{"formula": "PtNb₄Ta₄", "sg": "#139", "xc": "r²SCAN", "remark": "metallic, and in good metals electrons carry most of the heat", "bulk/shear modulus ratio": 2.92, "longitudinal wave speed c_L [km/s]": 4.71, "transverse elastic wave velocity v_t [km/s]": 2.28, "average sound speed v_avg [km/s]": 2.57, "Debye temperature θ_D [K]": 294, "minimum lattice thermal conductivity κ_min [W/m-K]": 0.76}
{"formula": "V₅CuK₄O₁₅Cl", "sg": "#75", "xc": "r²SCAN", "bulk/shear modulus ratio": 1.92, "longitudinal wave speed c_L [km/s]": 4.96, "transverse elastic wave velocity v_t [km/s]": 2.75, "average sound speed v_avg [km/s]": 3.06, "Debye temperature θ_D [K]": 359, "minimum lattice thermal conductivity κ_min [W/m-K]": 0.90}
{"formula": "Pt₆HfY", "sg": "#123", "xc": "r²SCAN", "remark": "metallic, and in good metals electrons carry most of the heat", "bulk/shear modulus ratio": 2.32, "longitudinal wave speed c_L [km/s]": 4.32, "transverse elastic wave velocity v_t [km/s]": 2.26, "average sound speed v_avg [km/s]": 2.53, "Debye temperature θ_D [K]": 295, "minimum lattice thermal conductivity κ_min [W/m-K]": 0.76}
{"formula": "MgSnP₂O₈", "sg": "#12", "xc": "r²SCAN", "bulk/shear modulus ratio": 1.35, "longitudinal wave speed c_L [km/s]": 6.62, "transverse elastic wave velocity v_t [km/s]": 4.04, "average sound speed v_avg [km/s]": 4.46, "Debye temperature θ_D [K]": 590, "minimum lattice thermal conductivity κ_min [W/m-K]": 1.6}